Simulation summary

| Formula | Symmetry | Theory | Formation energy from the elements [eV/atom] |
|---|---|---|---|
| Mn6Ni16Si7 | Fm-3m | r2SCAN | -0.52 |